Computed values

Ga<sub>2</sub>GeS (No. 122) (temperature: 300) was studied in r2SCAN, where its largest eigenvalue of κ<sub>lat</sub> (r2SCAN, phonon BTE, T = 300 K) equals 9.32 W/m·K, its Tr(κ<sub>L</sub>)/3 of the isotopically pure material at 300 K (BTE, r2SCAN functional) equals 9.47 W/m·K, its Γ<sub>4ph</sub>/Γ<sub>total</sub> of heat-carrying phonons at 300 K (r2SCAN, BTE) equals 7.9 %, its MFP below which phonons contribute 50% of κ<sub>lat</sub> at 300 K (r²SCAN, BTE) equals 108.4 nm, its phononic thermal conductivity κ<sub>ph</sub> parallel to the crystallographic a axis at 300 K from the BTE at the r2SCAN level equals 9.30 W/m·K and its phonon thermal conductivity along b at 300 K from r²SCAN Boltzmann transport calculations equals 9.30 W/m·K. yttrium tetraboride (No. 127) was studied in r2SCAN, where its calculated bandgap equals 0.00 eV. In experiments on it, the band gap is 0 eV (tetragonal, a metal, no gap).